Computed values

According to DFT (PBEsol), an isolated Mo adatom on Ta(110) with 25% Ru in the top layer (remark: the same calculation in r2SCAN+rVV10 missed its lab check on metal adatoms; the added element's arrangement is assumed) has an energy change on adsorbing an isolated atom on the surface (negative if bound) of -5.856 eV.
At the DFT (PBEsol) level, an individual Ru atom on an uncovered InAs(110) substrate (remark: the same calculation in r2SCAN+rVV10 missed its lab check on metal adatoms; the adatom is metastable, as it's lower once it enters or rearranges the surface; functionals disagree on its spin) shows an energy change on adsorbing an isolated atom on the surface (negative if bound) of -4.008 eV.
At the r2SCAN+rVV10 level, an Ag monomer on Ag(111) (remark: this method missed its lab check on metal adatoms) shows an energy change on adsorbing an isolated atom on the surface (negative if bound) of -2.398 eV.
At the RPBE level, a single niobium adatom on bare TiN(111) ending in Ti (remark: the same calculation in r2SCAN+rVV10 missed its lab check on metal adatoms; the program warned about an electronic state; the slab's magnetism may be an artefact) shows an energy change on adsorbing an isolated atom on the surface (negative if bound) of -5.009 eV.
According to RPBE, an Ir self-adatom on Ir(111) with 25 at.% Zr in the outermost layer (remark: the same calculation in r2SCAN+rVV10 missed its lab check on metal adatoms; functionals disagree on its spin; the added element's arrangement is assumed) has an energy change on adsorbing an isolated atom on the surface (negative if bound) of -5.187 eV.
According to HSE06+D3(BJ)//r2SCAN+rVV10, an individual W atom on an uncovered InP(110) substrate (remark: the same calculation in r2SCAN+rVV10 missed its lab check on metal adatoms; the adatom is metastable, as it's lower once it enters or rearranges the surface; it lies within the top layers, so is no ordinary adatom; the program warned about an electronic state) has an energy change on adsorbing an isolated atom on the surface (negative if bound) of -4.113 eV.
According to r2SCAN+rVV10, an isolated Cu adatom on W(110) with 25% Ni in the top layer (remark: this method missed its lab check on metal adatoms; the added element's arrangement is assumed) has an energy change on adsorbing an isolated atom on the surface (negative if bound) of -4.105 eV.
According to RPBE, an adsorbed W monomer on compressively strained Ru(0001) (1.5%, biaxial) (remark: the same calculation in r2SCAN+rVV10 missed its lab check on metal adatoms) has an energy change on adsorbing an isolated atom on the surface (negative if bound) of -6.191 eV.
At the RPBE level, an isolated Ru adatom on Co(0001) with 25% Si in the top layer (remark: the same calculation in r2SCAN+rVV10 missed its lab check on metal adatoms; the added element's arrangement is assumed) shows an energy change on adsorbing an isolated atom on the surface (negative if bound) of -4.173 eV.
At the r2SCAN+rVV10 level, an Zr monomer on Zr(0001) (remark: this method missed its lab check on metal adatoms; the slab's magnetism may be an artefact) shows an energy change on adsorbing an isolated atom on the surface (negative if bound) of -4.807 eV.
According to r2SCAN+rVV10, a single Ru adatom on Cu(111) with Sb in a quarter of its top layer (remark: this method missed its lab check on metal adatoms; the adatom is metastable, as it's lower once it enters or rearranges the surface; the added element's arrangement is assumed) has an energy change on adsorbing an isolated atom on the surface (negative if bound) of -3.610 eV.
According to DFT (PBEsol), a single Al adatom on Al(111) at −3% biaxial strain (remark: the same calculation in r2SCAN+rVV10 missed its lab check on metal adatoms) has an energy change on adsorbing an isolated atom on the surface (negative if bound) of -2.746 eV.
According to DFT (PBEsol), a single Cu adatom on monolayer MoS2 under 3% of biaxial tension (remark: the same calculation in r2SCAN+rVV10 missed its lab check on metal adatoms) has an energy change on adsorbing an isolated atom on the surface (negative if bound) of -1.935 eV.
According to RPBE, F_1 on Ni(111) (remark: not checked against measurements) has an energy change on adsorbing an isolated atom on the surface (negative if bound) of -3.694 eV.
According to rev-vdW-DF2, an individual Mo atom on an uncovered RuAl(110) substrate (remark: the same calculation in r2SCAN+rVV10 missed its lab check on metal adatoms) has an energy change on adsorbing an isolated atom on the surface (negative if bound) of -5.347 eV.
At the DFT (PBEsol) level, a single Ru atom adsorbed on the Rh(111) surface at 1/4 ML Cl coverage (remark: the same calculation in r2SCAN+rVV10 missed its lab check on metal adatoms; the adatom is metastable, as it's lower once it enters or rearranges the surface; functionals disagree on its spin; the added element's arrangement is assumed) shows an energy change on adsorbing an isolated atom on the surface (negative if bound) of -5.727 eV.